First-principles data

Crystal	Symmetry	Method	Result
PtNiAl2	Pmn21, No. 31	PET-OMat-S (machine-learned potential)	lowest optical phonon frequency at Γ (imaginary shown as negative) 76.01 cm-1
InGaNAs	R3m, No. 160	PET-MAD-S 1.6 (machine-learned potential)	volume 19.0 Å3/atom